Calculated properties

N12-SX run on InGa₂N₂As (P3m1), neutral N monovacancy (V_{N}) (next to 4 Ga), 48-atom cell (remark: doubtful) finished: net spin magnetization integrated over the cell = 0.000 μ_B, highest spin magnetic moment among all atomic sites = 0.002 μ_B
GGA-PBEsol run on Cu₂HgSnSe₂Te₂ (C2), Bi on the Se site (Bi_{Se}), 1 in 8 finished: D(E) averaged from about 0.4 eV below to about 0.4 eV above EF = 0.205 states/eV per atom
GGA-PBEsol run on Y₆Al₂O (yttrium aluminum oxide) (Fm-3m) finished: isotropic Poisson ratio (VRH) = 0.242
HSE run on BaMgS₂ (barium magnesium sulfide), film with its surfaces parallel to the (001) planes, about 9 Å thick (on the ordered crystal's own axes), with Pb for the outermost Ba finished: VBM depth below vacuum = 5.76 eV